Computed values

fluorite-type Ga2Pt [Fm-3m] by WC -> density of electronic states g(E) within roughly 0.2 eV on either side of the Fermi level 0.393 states/eV per atom, mean Fermi speed 10.33 10⁵ m/s